[DFT (PBEsol)] monoclinic PdNi₅(100) slab (C2/m, #12), 7.5 Å thick film: mean distance to the nearest neighbour = 2.390 Å, distance between the film's outermost nuclei = 6.034 Å, shortest distance between two atoms = 2.338 Å
[DFT (PBE)] orthorhombic GeSnO₄(010) slab (Cmmm, #65), 10.0 Å thick film: mean distance to the nearest neighbour = 1.957 Å, distance between the film's outermost nuclei = 9.130 Å, shortest distance between two atoms = 1.871 Å
[DFT (PBEsol)] trigonal MgCd₂O₃(112̄0) slab (P3m1, #156), 3.4 Å thick film: mean distance to the nearest neighbour = 1.968 Å, distance between the film's outermost nuclei = 2.068 Å, shortest distance between two atoms = 1.857 Å
[DFT (PBEsol)] orthorhombic InGaP₂(100) slab (Pmn2₁, #31), 6.0 Å thick film: mean distance to the nearest neighbour = 2.378 Å, distance between the film's outermost nuclei = 4.547 Å, shortest distance between two atoms = 2.302 Å
[DFT (r2SCAN)] orthorhombic MgHf₂O₅(001) slab (Cmcm, #63), 10.4 Å thick film: mean distance to the nearest neighbour = 1.954 Å, distance between the film's outermost nuclei = 9.300 Å, shortest distance between two atoms = 1.831 Å
[DFT (PBE)] monoclinic BaPI(010) slab (Cc, #9), 12.7 Å thick film (remark: doubtful: the cells may differ in a second way, such as a distortion that only some of them made, so their differences needn't come from the stated change): mean distance to the nearest neighbour = 2.847 Å, distance between the film's outermost nuclei = 13.14 Å, shortest distance between two atoms = 2.068 Å
[DFT (PBE)] cubic Li₂AgSn(110) slab (Fm3̄m, #225), 4.6 Å thick film: mean distance to the nearest neighbour = 2.811 Å, distance between the film's outermost nuclei = 2.986 Å, shortest distance between two atoms = 2.793 Å
[PBE+D3(BJ)] PbO-type iron monotelluride, 2D form, 2 layers thick: mean distance to the nearest neighbour = 2.555 Å, height between the outermost atoms = 10.09 Å, mean spacing of the layers = 6.393 Å
[DFT (PBE)] tetragonal IrPtO₄(100) slab (P4̄2₁m, #113), 4.6 Å thick film: mean distance to the nearest neighbour = 1.954 Å, distance between the film's outermost nuclei = 4.239 Å, shortest distance between two atoms = 1.923 Å
[DFT (PBEsol)] CGeSi4 (Imm2), (010) surface, 5.4 Å film: mean distance to the nearest neighbour = 2.141 Å, distance between the film's outermost nuclei = 4.548 Å, shortest distance between two atoms = 1.879 Å
[DFT (PBEsol)] Cu₂Al₃, (010) surface slab, around 9 Å thick, {331} surface in the parent cubic setting, substitutional Sn on the outermost Al sites: mean distance to the nearest neighbour = 2.551 Å, height between the outermost atoms = 8.776 Å, distance from a replaced site to the nearest atom of the rest of the film = 2.735 Å
[PBE+D3(BJ)] rhombohedral diindium tritelluride (R3̄m, #166), 2D form, 2 layers thick: mean distance to the nearest neighbour = 2.935 Å, height between the outermost atoms = 16.27 Å, mean spacing of the layers = 9.361 Å
[DFT-LDA] tetragonal In₂GaAs₃(100) slab (I4̄m2, #119), 6.2 Å thick film: mean distance to the nearest neighbour = 2.527 Å, distance between the film's outermost nuclei = 4.772 Å, shortest distance between two atoms = 2.435 Å
[DFT (PBEsol)] monoclinic zirconium germanate(100) slab (C2/m, #12), 16.9 Å thick film: mean distance to the nearest neighbour = 1.854 Å, distance between the film's outermost nuclei = 15.22 Å, shortest distance between two atoms = 1.727 Å
[DFT (PBE)] orthorhombic WReB(110) slab (Fmmm, #69), 6.1 Å thick film: mean distance to the nearest neighbour = 2.285 Å, distance between the film's outermost nuclei = 5.073 Å, shortest distance between two atoms = 2.217 Å
[DFT (PBE)] monoclinic WMoGe₂Si₂(100) slab (C2/m, #12), 8.1 Å thick film: mean distance to the nearest neighbour = 2.598 Å, distance between the film's outermost nuclei = 6.921 Å, shortest distance between two atoms = 2.529 Å
[DFT (PBEsol)] orthorhombic Ag₅Cl₃Br₂(100) slab (Immm, #71), 3.9 Å thick film: mean distance to the nearest neighbour = 2.425 Å, distance between the film's outermost nuclei = 5.308 Å, shortest distance between two atoms = 2.377 Å
[DFT (PBE)] rhombohedral ZrTaC₂(101̄0) slab (R3̄m, #166), 4.7 Å thick film: mean distance to the nearest neighbour = 2.100 Å, distance between the film's outermost nuclei = 3.576 Å, shortest distance between two atoms = 2.001 Å
[DFT (PBE)] galena (PbS) (Fm-3m), (110) surface, 6.4 Å film: mean distance to the nearest neighbour = 2.919 Å, distance between the film's outermost nuclei = 4.007 Å, shortest distance between two atoms = 2.919 Å
[DFT-LDA] rock-salt germanium monotelluride(100) slab, 6.0 Å thick film: mean distance to the nearest neighbour = 2.682 Å, distance between the film's outermost nuclei = 3.037 Å, shortest distance between two atoms = 2.682 Å
[DFT (PBEsol)] orthorhombic MgCdZn₂O₄(010) slab (Amm2, #38), 11.8 Å thick film: mean distance to the nearest neighbour = 1.942 Å, distance between the film's outermost nuclei = 10.70 Å, shortest distance between two atoms = 1.880 Å
[DFT (PBE)] orthorhombic WGeSi(001) slab (Cmcm, #63), 11.6 Å thick film: mean distance to the nearest neighbour = 2.566 Å, distance between the film's outermost nuclei = 9.966 Å, shortest distance between two atoms = 2.516 Å
[DFT (PBEsol)] hcp elemental silver(0001) slab, 9.4 Å thick film: mean distance to the nearest neighbour = 2.849 Å, distance between the film's outermost nuclei = 7.020 Å, shortest distance between two atoms = 2.849 Å
[DFT (PBEsol)] monoclinic Ni₃Sn₂Sb₂(001) slab (C2/m, #12), 10.2 Å thick film: mean distance to the nearest neighbour = 2.543 Å, distance between the film's outermost nuclei = 8.326 Å, shortest distance between two atoms = 2.449 Å